Ag2CuSiTe4 (space group I-42m, no. 121)
functional: MACE-MPA-0 (machine-learned potential)
elastic constant C44: 16.47 GPa
Poisson's ratio (Hill average): 0.363
longitudinal speed of sound in a polycrystal: 3.149 km/s
transverse speed of sound in a polycrystal: 1.458 km/s
elastic Debye temperature: 157.7 K

Y2PtAg (space group Fm-3m, no. 225)
functional: r2SCAN meta-GGA
elastic constant C44: 33.42 GPa
Poisson's ratio (Hill average): 0.346
longitudinal speed of sound in a polycrystal: 3.964 km/s
transverse speed of sound in a polycrystal: 1.924 km/s
elastic Debye temperature: 229.0 K

CdPbTe2 (space group R-3m)
functional: r2SCAN meta-GGA
elastic constant C44: 22.04 GPa
Poisson's ratio (Hill average): 0.318
longitudinal speed of sound in a polycrystal: 3.124 km/s
transverse speed of sound in a polycrystal: 1.614 km/s
elastic Debye temperature: 170.5 K

LuIn3GaN5 (space group R3m, no. 160)
functional: PET-OMAD-S (machine-learned potential)
elastic constant C44: 35.47 GPa
Poisson's ratio (Hill average): 0.343
longitudinal speed of sound in a polycrystal: 5.186 km/s
transverse speed of sound in a polycrystal: 2.538 km/s
elastic Debye temperature: 345.5 K

Mg2Zn3STe4 (space group R3m, no. 160)
functional: PET-MAD-S 1.6 (machine-learned potential)
elastic constant C44: 14.70 GPa
Poisson's ratio (Hill average): 0.314
longitudinal speed of sound in a polycrystal: 3.872 km/s
transverse speed of sound in a polycrystal: 2.015 km/s
elastic Debye temperature: 219.7 K

anti-Ruddlesden-Popper Ca4P2O
functional: PET-OMAD-S (machine-learned potential)
elastic constant C44: 41.12 GPa
Poisson's ratio (Hill average): 0.210
longitudinal speed of sound in a polycrystal: 6.824 km/s
transverse speed of sound in a polycrystal: 4.132 km/s
elastic Debye temperature: 492.3 K

BaCaAs2 (space group P-6m2, no. 187)
functional: DFT (PBEsol)
elastic constant C44: 28.73 GPa
Poisson's ratio (Hill average): 0.261
longitudinal speed of sound in a polycrystal: 4.125 km/s
transverse speed of sound in a polycrystal: 2.347 km/s
elastic Debye temperature: 248.8 K

AgYScAl (space group F-43m, no. 216)
functional: HISS
elastic constant C44: 56.64 GPa
Poisson's ratio (Hill average): 0.270
longitudinal speed of sound in a polycrystal: 5.102 km/s
transverse speed of sound in a polycrystal: 2.863 km/s
elastic Debye temperature: 337.7 K